{"compound": "Hf2O9SnSr3", "space_group": "P-3m1", "system": "+1.6% biaxial (0001) strain at constant perpendicular cell length", "method": "GGA-PBEsol", "nearest-neighbor distance averaged over all atoms [angstrom]": 2.230, "smallest first-neighbour distance of hafnium [angstrom]": 2.062, "largest Hf–ligand distance in the first coordination shell [angstrom]": 2.066}
{"compound": "BiS6Sb3", "system": "ultrathin sheet", "method": "GGA-PBE", "nearest-neighbor distance averaged over all atoms [angstrom]": 2.582, "thickness d from the bottommost to the topmost atom [angstrom]": 6.599, "length of lattice vector a [angstrom]": 3.915, "cell parameter along the b axis [angstrom]": 7.242, "avg. 1NN shell distance (S site) [angstrom]": 2.855}